Relaxed structures from a DFT study of the gas-phase protolysis Ti(N(CH3)2)2Cl2 + HCOOH → Ti(N(CH3)2)(HCOO)Cl2 + HN(CH3)2

They can include metastable forms and fragments. Learned potentials proposed many of the starting structures.

A free molecule (3 C, 2 Cl, 7 H, 1 N, 2 O and 1 Ti atoms, singlet), relaxed in ωB97X-D3(BJ):
16
pbc="F F F"
Ti 0.268 -1.281 0.303
C 0.016 0.763 -1.697
H 0.906 0.222 -2.044
H -0.756 0.712 -2.484
H 0.288 1.82 -1.532
N -0.483 0.179 -0.46
C -1.636 0.851 0.123
H -1.918 0.374 1.072
H -1.396 1.91 0.32
H -2.498 0.802 -0.564
Cl 0.987 -2.599 -1.325
Cl -1.357 -2.489 1.2
O 2.229 -0.603 0.613
C 1.927 -0.295 1.801
H 2.673 0.165 2.475
O 0.751 -0.529 2.2

The products' complex (5 C, 2 Cl, 14 H, 2 N, 2 O and 1 Ti atoms, singlet), relaxed in ωB97X-D3(BJ):
26
pbc="F F F"
Ti -0.361 0.259 0.207
C 1.972 2.459 -0.309
H 2.754 2.905 -0.948
H 2.348 2.387 0.719
H 1.084 3.102 -0.312
N 1.613 1.108 -0.78
C 2.8 0.239 -0.767
H 3.033 -0.035 0.271
H 2.611 -0.681 -1.334
H 3.673 0.747 -1.213
C -1.951 -1.423 1.94
H -2.105 -2.477 1.646
H -1.014 -1.351 2.504
H -2.784 -1.12 2.599
N -1.913 -0.57 0.76
C -3.134 -0.645 -0.024
H -3.065 -0.007 -0.912
H -3.996 -0.316 0.583
H -3.317 -1.686 -0.349
Cl -1.302 2.033 -0.827
Cl 0.514 0.891 2.172
O 0.66 -1.604 0.211
C 0.323 -1.788 -0.991
H 0.565 -2.742 -1.5
O -0.291 -0.874 -1.607
H 1.28 1.191 -1.737

The reactants' complex (5 C, 2 Cl, 14 H, 2 N, 2 O and 1 Ti atoms, singlet), relaxed in ωB97X-D3(BJ):
26
pbc="F F F"
Ti -0.143 0.574 0.051
C 2.585 -0.511 0.724
H 3.064 -0.293 1.697
H 3.389 -0.628 -0.027
H 2.044 -1.461 0.815
N 1.68 0.554 0.353
C 2.33 1.852 0.273
H 3.122 1.846 -0.498
H 1.609 2.639 0.005
H 2.777 2.125 1.246
C -0.03 -2.141 -0.85
H -0.88 -2.556 -1.421
H 0.632 -1.619 -1.558
H 0.533 -2.983 -0.408
N -0.492 -1.224 0.175
C -1.396 -1.788 1.158
H -1.704 -1.014 1.876
H -0.908 -2.607 1.716
H -2.306 -2.185 0.673
Cl -0.047 1.407 -2.122
Cl -0.747 1.937 1.758
O -2.52 0.691 -0.292
C -3.284 1.438 -0.873
H -4.368 1.456 -0.656
O -2.955 2.298 -1.811
H -1.987 2.193 -2.004
